LAK on r²SCAN geometries predicts that an In atom (bonded to 4 O at 2.03 to 2.13 Å) in a-InGaO (In:Ga = 2:1) (defect-free, quenched sample 2) (remark: such values missed their lab check, which had only other elements; a learned potential made the glass) has a quadrupole coupling C_Q of ¹¹⁵In of -197 MHz.
r²SCAN+rVV10 gives MoO2Cl2 adsorbed on a full inhibitor layer of butylamine (bound by BuNH2 → C4H10N* + ½ H2; 5.6 per nm²) on bare TiN(100) (1.78 nm² cell) (remark: it binds more strongly between the inhibitors) a shortest distance from the molecule's Mo to an inhibitor's H of 2.87 Å, a height of the precursor's Mo above the undisturbed layer's top heavy atom of 3.0 Å and a net Bader charge of the adsorbed molecule of -0.38 e.
rev-vdW-DF2 gives an ordered monolayer of the phosphonic acid C8H19O3P (R-PO(OH)2 → RPO3H* + ½ H2, R = octyl) on bare Ru(0001) (3.17 molecules per nm², 1 per cell) (remark: this kind of calculation missed its lab check; such changes were mostly too negative) a change in work function on coating of -2.10 eV.
r²SCAN+rVV10 predicts that polar orthorhombic (Pca21) ZrO2 with Sc on 6.25% of the cation sites and V on 6.25% of the cation sites (stress-free, one quasi-random Zr28Sc2V2O64 cell) (remark: not checked against measurements) has a Hill bulk modulus of 177 GPa and a Hill shear modulus of 86 GPa.
DFT-r2SCAN gives the molecular O2 interstitial defect in a-InGaZnO4 (mean over sites beside voids, Fermi level at the conduction band minimum, against O2 gas) (remark: a learned potential made the glass; not checked against measurements, and a related check on crystals missed; without dispersion) a formation energy (charge 0) of 0.59 eV, a formation energy (charge -1) of 0.01 eV and a formation energy (charge -2) of -0.24 eV.
HSE06 (partly with r²SCAN force constants) + T-matrix gives interstitial Cu in β-Ga2O3 (C2/m) (charge +1) (remark: not checked against measurements; the defect's scattering is probably a little low; a weak resonance can come from the cell's size) a resonant phonon-scattering frequency of 1.9 THz.
scalar-relativistic ωB97M-V gives a single gas-phase pair of neutral Cd and W atoms (lowest electronic state found, relative to the separate atoms) (remark: not checked against measurements; lacks spin-orbit coupling, which matters here) an interaction energy (1.8 Å apart) of 10.42 eV, an interaction energy (2 Å apart) of 4.490 eV, an interaction energy (2.2 Å apart) of 1.618 eV, an interaction energy (2.4 Å apart) of 0.297 eV and an interaction energy (2.6 Å apart) of -0.247 eV.
scalar-relativistic r²SCAN gives a single gas-phase pair of neutral Al and Rb atoms (lowest electronic state found, the interaction energy over the bare nuclei's repulsion) (remark: not checked against measurements) a screening function (1.1 Å apart) of 0.0117, a screening function (1.2 Å apart) of 0.00890, a screening function (1.3 Å apart) of 0.00672, a screening function (1.4 Å apart) of 0.00505, a screening function (1.5 Å apart) of 0.00380 and a screening function (1.6 Å apart) of 0.00287.